| Formula | Symmetry | Theory | ρ_calc [g/cm³] | Energy relative to competing phases [meV per atom] | E_coh [eV atom⁻¹] |
|---|---|---|---|---|---|
| Br4Cs2Pb | I4/mmm | r2SCAN+rVV10 | 4.29 | 37 | 3.13 |